With r²SCAN, we obtain for Na<sub>2</sub>Zn<sub>2</sub>TeO<sub>6</sub> [C222<sub>1</sub>] a theoretical band gap of 2.7 eV.
Calculations on Ge<sub>2</sub>SiO<sub>6</sub> [C2] with GGA-PBE yield a mass per unit volume of 3.55 g/cm3, an energy above the lowest-energy combination of other phases of 19 meV/atom and an energy of cohesion of 5.39 eV per atom.
With r²SCAN, we obtain for VO2(M1) [P21/c] a maximum on-site magnetic moment of 0.86 Bohr magnetons, a μ_0M_s of 0.40 T, a magnitude of the spin polarization at the Fermi level of 100 % and an E(lowest non-FM order) − E(FM) of 50 meV per magnetic atom.
Calculations on (NH4)2MoCl6 [I4/mmm] with r2SCAN+rVV10 yield a maximum on-site magnetic moment of 1.34 Bohr magnetons and a μ_0M_s of 0.00 T.
With r2SCAN+rVV10, we obtain for LaCCl [C2/m] a mass per unit volume of 4.46 g/cm3, an energy above the lowest-energy combination of other phases of 33 meV/atom, an energy of cohesion of 5.96 eV per atom and a density of states at the Fermi level of 0.34 per eV per atom.
Calculations on hexagonal YAlO3 [P63/mmc] with HSE yield a theoretical min. direct gap of 5.63 eV.
With r²SCAN, we obtain for Fe<sub>2</sub>Co [P4/nmm] a magnetic moment per atom of 2.4 μB per atom.
Calculations on CsSnSbSe<sub>3</sub> [Cm] with r2SCAN+rVV10 yield a theoretical min. direct gap of 1.51 eV.
Calculations on Ag<sub>5</sub>Fe<sub>3</sub>Al<sub>2</sub>S<sub>10</sub> [Pm] with r²SCAN yield a mass per unit volume of 4.27 g/cm3.
With r2SCAN+rVV10, we obtain for BaTa<sub>2</sub>Se<sub>3</sub>S [Cmm2] a V/N of 24 Å^3/atom.
With r²SCAN, we obtain for Cs<sub>2</sub>KMoF<sub>6</sub> [Fm-3m] a mass per unit volume of 4.39 g/cm3, an energy above the lowest-energy combination of other phases of -61 meV/atom and an energy of cohesion of 4.26 eV per atom. As measured, it has a density of 4.32 g/cm³ (elpasolite, powder).
Calculations on BaZnPb [P6<sub>3</sub>/mmc] with GGA-PBE yield a mass per unit volume of 6.70 g/cm3, an energy above the lowest-energy combination of other phases of 18 meV/atom, an energy of cohesion of 2.40 eV per atom and a density of states at the Fermi level of 0.17 per eV per atom.